First-principles data

1. Y3NbO7 (Cmcm): MACE-MPA-0+D3(BJ) (machine-learned potential) ΔHf -3.5 eV per atom
2. 6H-SiC, P63mc configuration 1 prior to optimization: PET-OMAD-S (machine-learned potential) ΔHf -0.3 eV per atom [experimental value: formation enthalpy -65.2 kJ/mol, or -0.338 eV/atom (6H, 298 K)]
3. GaYP2 (P3m1): PET-MAD-S 1.6+D3(BJ) (machine-learned potential) ΔHf -0.7 eV per atom
4. NiZnSi2O6 (C2/c): PBE+U ΔHf -2.6 eV per atom
5. HfZrS4 (Pmmn): LDA ΔHf -1.5 eV per atom
6. CsNaCd8Bi6 (Pmmm): PET-OMat-S (machine-learned potential) ΔHf -0.1 eV per atom
7. Sn4PbGeS6 (C2/m): rSCAN (remark: doubtful: it includes the strain energy of another functional's geometry) ΔHf -0.4 eV per atom
8. AlB2N3 (Cmcm): rev-vdW-DF2 ΔHf -1.0 eV per atom